DFT results

Task: estimate the ωB97M-V/C-PCM//B3LYP-D4 with no outer waters result for the conversion of aqueous [Ni(HO₂)(H₂O)₅]⁺ and HO₂⁻ into dissolved [Ni(HO₂)₂(H₂O)₄] plus H₂O (ligand, in any protonation state: peroxide) (remark: the same calculation in ωB97M-V/SMD missed its lab check).
Answer: binding constant expressed as log10 K at 25 °C 12.5

Task: estimate the ωB97M-V/C-PCM//B3LYP-D4 with no outer waters result for the aqueous equilibrium [Cu(C3H2O4)(H2O)2]⁻ + C3H2O4²⁻ ⇌ [Cu(C3H2O4)2(H2O)]³⁻ + H2O (ligand, in any protonation state: malonate) (remark: the same calculation in ωB97M-V/SMD missed its lab check).
Answer: binding constant expressed as log10 K at 25 °C 6.1

Q: What does ωB97M-V/SMD//B3LYP-D4 with 12 explicit outer waters give for the conversion of aqueous [Sn(H₂O)₅]²⁺ to [Sn(CH₃N₅)(OH)(H₂O)₂]⁺ with uptake of one CH₂N₅⁻ and loss of 2 H₂O (ligand, in any protonation state: 5-aminotetrazolate) (remark: this method missed its lab check; the method's mean absolute error on like measurements is 1.8 log units)?
A: The binding constant expressed as log10 K at 25 °C is 1.1 and the ΔrG° at 25 °C is -6.4 kJ mol⁻¹.

Q: What does ωB97M-V/SMD//B3LYP-D4 with 12 explicit outer waters give for the conversion of aqueous [Ni(H₂O)₆]²⁺ to [Ni(C₆H₁₂NO₄)(H₂O)₂]⁺ with uptake of one C₆H₁₂NO₄⁻ and loss of 4 H₂O (ligand, in any protonation state: bicinate) (remark: this method missed its lab check; the method's mean absolute error on like measurements is 1.8 log units)?
A: The binding constant expressed as log10 K at 25 °C is 11.1 and the ΔrG° at 25 °C is -63.2 kJ mol⁻¹.

Task: estimate the ωB97M-V/SMD//B3LYP-D4 with no outer waters result for aqueous complex formation ([Cd(H₂O)₇]^2+ + C₄H₄O₆^2- = [Cd(C₄H₄O₆)(H₂O)₅] + 2 H₂O) (ligand, in any protonation state: L-tartrate) (remark: this method missed its lab check; the method's mean absolute error on like measurements is 8.1 log units).
Answer: binding constant expressed as log10 K at 25 °C 6.9 and ΔrG° at 25 °C -39.6 kJ mol⁻¹

Task: estimate the r2SCAN-D4/SMD//B3LYP-D4 with 12 explicit outer waters result for the aqueous equilibrium [Cu(H2O)4]⁺ + C7H6N2 ⇌ [Cu(C7H6N2)(H2O)2]⁺ + 2 H2O (ligand, in any protonation state: benzimidazole) (remark: the same calculation in ωB97M-V/SMD missed its lab check; the method's mean absolute error on like measurements is 1.9 log units).
Answer: binding constant expressed as log10 K at 25 °C 6.4

Q: What does LC-ωPBE-D3(BJ)/SMD//B3LYP-D4 with no outer waters give for the aqueous complexation reaction [In(H₂O)₆]³⁺ + C₃H₆NO₂⁻ = [In(C₃H₇NO₂)(OH)(H₂O)₄]²⁺ + H₂O (ligand, in any protonation state: β-alaninate) (remark: the same calculation in ωB97M-V/SMD missed its lab check; the method's mean absolute error on like measurements is 8.8 log units)?
A: The binding constant expressed as log10 K at 25 °C is 19.9.

Q: What does ωB97M-V/C-PCM//B3LYP-D4 with no outer waters give for [Co(C₃H₄N₂)(H₂O)₅]²⁺(aq) + C₃H₄N₂(aq) ⇌ [Co(C₃H₄N₂)₂(H₂O)₄]²⁺(aq) + H₂O (ligand, in any protonation state: imidazole) (remark: the same calculation in ωB97M-V/SMD missed its lab check)?
A: The binding constant expressed as log10 K at 25 °C is 5.7.